Calculated properties

## TiN in Fm-3m, dissolved Cu, rich limits set by the pure elements or spontaneous vacancies, ignoring other compounds
DFT (r2SCAN) results
remark: this method missed its lab check
equilibrium activation energy of diffusion by Ti vacancies, from its most stable site (Ti-rich): 5.37 eV
equilibrium activation energy of diffusion by N vacancies, from its most stable site (Ti-rich): 2.87 eV
equilibrium activation energy of diffusion by Ti vacancies, from its most stable site (N-rich): 2.94 eV
equilibrium activation energy of diffusion by N vacancies, from its most stable site (N-rich): 9.31 eV